DFT results

CCSD(T)//ωB97X-D3(BJ) predicts that the gas-phase dissociative electron attachment e⁻ + TaEtCl2 → TaEtCl + Cl⁻ (remark: not checked against measurements; a ground state's spin is unsure; spin-contaminated) has a reaction threshold energy from thermochemistry at 0 K of 1.16 eV. r2SCAN-D4//ωB97X-D3(BJ) predicts that the electron-induced dipolar dissociation of gaseous PtF₆ into F⁻ and PtF₅⁺ (remark: not checked against measurements) has a reaction threshold energy from thermochemistry at 0 K of 11.95 eV. ωB97X-V gives the transition state for gas-phase oxidative addition of Si₂H₆ to Mo(CO)₅ to give Mo(SiH₃)₂(CO)₅ (on the singlet potential energy surface) a length of the Si-Si bond being cleaved of 2.40 Å, a breaking-bond Si-Si bond order (Mayer) of 0.86, a Mo-Si distance (shorter forming bond) of 3.18 Å, a Mo-Si Mayer bond order (shorter forming bond) of 0.16, a Mo-Si distance (longer forming bond) of 3.22 Å and a Mo-Si Mayer bond order (longer forming bond) of 0.15. r²SCAN predicts that a Ga atom (bonded to 4 O; 3.85 Å from the defect) at an O vacancy (charge 0; the missing O was bonded to 3 In and 1 Zn; nearest metals In at 1.8 Å, In at 2.0 Å, Zn at 2.1 Å, In at 2.6 Å and Ga at 3.3 Å) in a-InGaZnO (In:Ga:Zn = 2:1:1) (remark: not checked against measurements; a learned potential made the glass; with the core hole its sign may differ) has an initial-state Ga 1s core-level binding energy shift relative to the Ga average in the defect-free film of -0.11 eV and a Ga 1s binding energy shift without final-state effects, relative to the same atom in the absence of the defect of 0.00 eV. r²SCAN predicts that an In atom (with a share of the trapped electrons; neighbours O at 2.11, 2.18 and 2.29 Å; nearest metal Zn at 2.67 Å; 4.36 Å from the defect) at interstitial H (charge -1; as a hydroxyl; nearest metals Ga at 2.3 Å, In at 2.7 Å, In at 2.7 Å, Zn at 3.1 Å and In at 3.2 Å) in a-InGaZnO (In:Ga:Zn = 3:1:2) (remark: not checked against measurements; a learned potential made the glass; metals trap two of the electrons, and in HSE06 such forms are almost never as stable as charge +1; includes a lasting rearrangement of the glass; without the cell's charged background, about 0.2 eV higher per unit of positive charge; with the core hole its sign may differ) has an initial-state In 1s core-level binding energy shift relative to the In average in the defect-free film of 0.24 eV and an In 1s binding energy shift without final-state effects, relative to the same atom in the absence of the defect of 0.19 eV. r2SCAN+rVV10 predicts that the reaction O-H* + AsH3 → O-AsH2* + H2 on model SiOCH: methylated a-SiO₂, 2.8 Si-CH₃ nm⁻², 1.4 OH nm⁻² (1.45 nm² periodic slab model) (remark: not checked against measurements; one patch of a glass that a learned potential made; the slab may have a lower form) has a reaction energy to the adsorbed products, relative to the separated reactants of 0.27 eV, a reaction energy including product desorption, relative to the separated reactants of 0.31 eV and an energy cost of desorbing the volatile by-product of 0.05 eV. HSE06 ΔSCF on r2SCAN+rVV10 geometries gives a Cl atom (in Cl3Si; bonded to Si) of reacted SiCl4 (split into Cl3Si (on Hf and O) and Cl (on Hf)) on clean m-HfO₂(-111) (at a coverage of 0.76/nm²) (remark: not checked against measurements; other products may be lower) a Cl 2p3/2 binding energy minus that of Cl bonded to Si in gaseous SiCl₄ of -0.85 eV. r2SCAN+rVV10//rev-vdW-DF2 predicts that atomic O adsorbed on Al-terminated RuAl(100) precovered with 20.5 O per nm² (periodic surface cell of 1.07 square nanometres) (remark: the same calculation in rev-vdW-DF2 missed its lab check on clean surfaces; the surface itself rearranges; an adsorbed state may be short-lived; the layer has a lower arrangement that the search missed; may include a further rebuilding of the surface) has a formation energy with H₂O(g) and H₂(g) as reference states of -1.73 eV and a shift in adsorption energy vs. the clean surface (positive if weaker) of -0.78 eV. scalar-relativistic MP2 predicts that a pair of neutral Li and Sb atoms in vacuum (lowest-energy state found, with respect to the isolated atoms) (remark: not checked against measurements) has an interatomic potential at 1.4 Å of 8.232 eV, an interatomic potential at 1.5 Å of 5.997 eV, an interatomic potential at 1.6 Å of 4.222 eV, an interatomic potential at 1.8 Å of 1.605 eV, an interatomic potential at 2 Å of 0.087 eV and an interatomic potential at 2.2 Å of -0.822 eV. PBE0-D3(BJ)/SMD//B3LYP-D4 predicts that the aqueous oxidation of the Si-Si bond of Si(OSiH3)3-SiH3 (a cluster model of silicon under its native oxide) by H2O2 (3 additional explicit water molecules, 1 M etchant, single-step oxidation) (remark: this method missed its lab check) has a free energy of activation ΔG_act (25 °C, max. rise from reactants or any prior minimum) of 98.5 kJ mol⁻¹ and a base-10 logarithm of the per-bond Eyring rate in s⁻¹ at 25 °C and an etchant concentration of 1 mol L⁻¹ of -4.5. r2SCAN+rVV10 predicts that TiO₂ in its rutile form ((110) film clamped to the lattice of SnO2, space group Ima2, the ideal rutile cell's axes a ≤ b) (remark: not checked against measurements) has an a-axis lattice constant of 4.601 Å, a lattice parameter b of 4.601 Å, a unit-cell dimension c of 3.201 Å, a volume per f.u. of 33.81 Å3 and a maximum lattice angle deviation from 90° of 3.7 deg. r2SCAN+rVV10 predicts that Lu-doped polar orthorhombic ZrO₂ (Pca2₁) with Lu on 6.25% of cation sites and charge-compensating vacancies on 1.56% of O sites ((111) film, εxx = εyy = +2%, single SQS cell (Zr₃₀Lu₂O₆₃)) (remark: not checked against measurements) has an a-axis lattice constant of 5.314 Å, a lattice constant b of 5.112 Å and a cell length c of 5.140 Å.